Simulation summary

Compound & System & Method & Remark & Al 2p3/2 core-level shift with respect to the substrate line [eV] \\
\hline
bare alpha-Al$_2$O$_3$ (1-102) & surface Al atom (bonded to 5 O, and to S of the adsorbate; level with the adsorbate-free surface's top heavy atom) beside reacted EtSH (split into C2H5S (on Al) and H (on O)), adsorbed at a surface density of 0.82 × 10¹⁴ per cm² & PBEsol ΔSCF on r2SCAN+rVV10 geometries & its lab check passed, but had no case like this; other products may be lower & -0.23 \\